First-principles data

Ca5Mg2In (Pbam) was studied in r²SCAN, where its atomic volume equals 33 Å^3/atom.
Within r²SCAN, Ag3Co(CN)6 (P-31m) is found to have an atomic volume of 18 Å^3/atom.
CoSbSe (Pmn2_1) was studied in r²SCAN, where its atomic volume equals 19 Å^3/atom.
Hf2RuGa3 (P63/mmc) was studied in r²SCAN, where its atomic volume equals 16 Å^3/atom.
Sr2Pt4AgZn3 (P-4m2) was studied in r²SCAN, where its atomic volume equals 20 Å^3/atom.
Ba4La3YTe8 (R-3m) was studied in r²SCAN+rVV10, where its atomic volume equals 37 Å^3/atom.
SrPtZnGa2 (I-4m2) was studied in r²SCAN, where its atomic volume equals 20 Å^3/atom.
Within r²SCAN, Zr2Mn3Ir (R-3m) is found to have an atomic volume of 16 Å^3/atom.
Within r²SCAN, Y3Zr4 (P63/m) is found to have an atomic volume of 27 Å^3/atom.
Mg8Al3 (P-1) was studied in r²SCAN, where its atomic volume equals 21 Å^3/atom.
Within r²SCAN, FeRh2 (Cm) is found to have an atomic volume of 13 Å^3/atom.
Within r²SCAN, KCu2SnF8 (P-1) is found to have an atomic volume of 15 Å^3/atom.